Computed values

wurtzite AlN (P63mc), Li on Al's site, charge -1, spin 1/2, about C3v symmetry | DD-PBE0 on HSE06 geometries | total spin population on the Al atoms: 0.00 electrons | total spin population on the Li atoms: 0.02 electrons | total spin population on the N atoms: 0.98 electrons